Simulation summary

MgV2Se4 (C2/c)
functional: HSE06+D3
remark: the magnetic order is undecided
net spin moment: 0.57 μB per atom

Cu7O3 (Pmmm)
functional: r²SCAN
remark: the magnetic order is undecided
net spin moment: 0.01 μB per atom

CdAlSbSe (#9)
functional: r²SCAN+rVV10
crystal density: 4.97 g/cm3
energy above the convex hull of competing phases: 38 meV per atom
cohesive energy (E_coh): 3.12 eV atom⁻¹

Zr₂Ga (#140)
functional: r²SCAN
bulk elastic modulus: 112 GPa

Mn3Ga2Si4 (Cmcm)
functional: r²SCAN
bulk elastic modulus: 126 GPa

Sr4Ca4Ti3Ge5O24 (I41/a)
functional: HSE06
calculated smallest direct band-gap energy Eg,dir: 4.14 eV
calculated band gap with SOC: 4.11 eV

aluminum nitride (#194)
functional: DD-r²SCANH
calculated VBM–CBM gap: 7.20 eV
observed: AlN (wurtzite, P63mc): band gap 6.2 eV (298 K)

RhNb₂O₇ (#15)
functional: r²SCAN+rVV10
crystal density: 5.86 g/cm3
energy above the convex hull of competing phases: 48 meV per atom
cohesive energy (E_coh): 6.24 eV atom⁻¹
density of states at the Fermi level: 0.07 per eV per atom